Computed values

Compound  System  Method  Remark  Ligand uptake energy (negative = exothermic) [eV]
β-ZrF4(-111)  reaction Zr(NMe2)2* + F* + Ga(NMe2)3(g) → Zr(NMe2)3* + GaF(NMe2)2(g) at a top Zr atom (originally bonded to 6 F), 1.80 nm² cell  r²SCAN+rVV10  not checked against measurements; a state may be metastable  0.70